{"compound": "CuFe5S8", "space_group": "C2", "method": "r2SCAN linear response", "paramagnetic Curie temperature θp from linear-response theory [K]": -1892}
{"compound": "orthorhombic Fe2 K1 Se3", "space_group": "Cmcm", "system": "transition: Néel", "method": "r2SCAN linear response", "paramagnetic Curie temperature θp from linear-response theory [K]": -1313, "spin-wave bandwidth (linear response) [meV]": 280, "spin-wave speed c from linear-response exchange parameters [km s⁻¹]": 87.8}